Simulation summary

In2GaAlO6 (space group P-6m2) by revPBE+D3(BJ) (remark: doubtful) -> hole eff. mass (directional harmonic avg.) 2.012 mₑ